Simulation summary

- clean c-TaN(100) with a distorted structure, surface Ta atom (bonded to 5 N, and to Cl and Mo of the adsorbate; 0.4 Å below the adsorbate-free surface's top heavy atom; one of 2 alike) beside intact adsorbed MoCl5, at a coverage of 0.65/nm²: r2SCAN ΔSCF on r2SCAN+rVV10 geometries (remark: its lab check passed, but had no case like this; the thin slab distorts; the surface is metastable, as it has a lower form; may be in another magnetic state; the slab is probably too thin, so it may be 0.4 eV off) Ta 4f7/2 binding energy shift relative to the substrate peak 0.09 eV, ΔBE_initial(Ta 4f7/2) vs. substrate peak -0.04 eV, final-state component of the Ta 4f7/2 CLS (referenced to the substrate line) 0.13 eV